Computed values

According to HSE06, YSbO3 (space group R3m) has a highest Γ-point phonon frequency of the simulation cell of 730.4 cm⁻¹.
At the r2SCAN level, VFe4AlSi2 (space group R-3m, #166) shows a unit-cell edge length a of 3.920 Å, a unit-cell edge length c of 19.24 Å, a mass per unit volume of 6.955 g/cm³ and a mean NN distance of 2.386 Å.
At the HSE06 level, BaMn2Sn2 (space group I4/mmm, #139) shows a formation energy from the elements of -0.46 eV atom⁻¹.
At the LDA level, NbTiC2 (space group P4/mmm, #123) (in the ZrTiC2 lattice) shows a density of states within about 0.2 eV of the Fermi energy of 0.341 states/eV per atom and an average Fermi velocity of 5.999 10⁵ m/s.